Calculated properties

cubic Al1 Os1 in Pm3̄m, cubic, Cd diffusion by exchange with a vacancy, substitutional on the Os site, paired with V_Os by r²SCAN → Bader charge of Cd (at the transition state) -0.39 e, magnetic moment of Cd (at the transition state) 0 μB, relaxation volume (at the transition state) 8.4 Å³, shortest Cd-Al distance (at the transition state) 2.71 Å, shortest Cd-Os distance (at the transition state) 2.92 Å
zinc-blende CdTe in F-43m, Zn on Cd's site, charge 0, atom: Cd with 4 Te at 2.84 to 2.85 Å, 4.6 Å from the defect by r²SCAN → Bader charge of Cd (ground state) 0.61 e, change in the Bader charge of Cd (from the perfect crystal) 0.00 e
cubic Al2 Au1 in Fm3̄m, cubic, Cd diffusion by exchange with a vacancy, substitutional on the Al site, paired with V_Al by r²SCAN → Bader charge of Cd (at the transition state) 0.34 e, magnetic moment of Cd (at the transition state) 0 μB, relaxation volume (at the transition state) 8.5 Å³, shortest Cd-Au distance (at the transition state) 2.73 Å, shortest Cd-Al distance (at the transition state) 3.01 Å
cubic C1 Nb1 in Fm3̄m, cubic, Cd diffusion by exchange with a vacancy, substitutional on the Nb site, paired with V_Nb by r²SCAN → Bader charge of Cd (in the lowest state) 0.97 e, magnetic moment of Cd (in the lowest state) 0 μB, relaxation volume (in the lowest state) 1.2 Å³, shortest Cd-C distance (in the lowest state) 2.34 Å
tetragonal C1 N1 Ti2 in I4₁/amd, tetragonal, added Cd atom, ordered alloy, substituting for one N, which it kicked out by r²SCAN → Bader charge of Cd -0.11 e, magnetic moment of Cd 0 μB, relaxation volume 27.4 Å³, shortest Cd-N distance 2.11 Å, shortest Cd-Ti distance 2.41 Å
trigonal C1 Ta2 in P3̄m1, trigonal, added Cd atom, on a C site, having kicked out the C atom by r²SCAN → Bader charge of Cd -0.62 e, magnetic moment of Cd 0 μB, relaxation volume 20.4 Å³, shortest Cd-Ta distance 2.46 Å, shortest Cd-C distance 2.59 Å
NbN in P-6m2, Cd migration by the vacancy mechanism, on N's site, paired with a vacancy of N by r²SCAN (remark: a structure wasn't relaxed in its final electronic state) → Bader charge of Cd (at the transition state) -0.39 e, magnetic moment of Cd (at the transition state) 0 μB, relaxation volume (at the transition state) 19.9 Å³, shortest Cd-N distance (at the transition state) 2.15 Å, shortest Cd-Nb distance (at the transition state) 2.39 Å
one Cd atom on defect-free freestanding single-layer 1T-PtS₂, at its adsorption site by r2SCAN+rVV10 → Bader charge of Cd 0.42 e, Hirshfeld moment of Cd 0.00 μB, net spin moment 0.0 μB, shortest Cd-S distance 2.86 Å
orthorhombic Si2 Ti1 in Cmcm, orthorhombic, Cd diffusing interstitially, setting with a shortest and b longest by r²SCAN → Bader charge of Cd (at the transition state) -0.66 e, magnetic moment of Cd (at the transition state) 0 μB, relaxation volume (at the transition state) 34.0 Å³, shortest Cd-Si distance (at the transition state) 2.33 Å, shortest Cd-Ti distance (at the transition state) 2.72 Å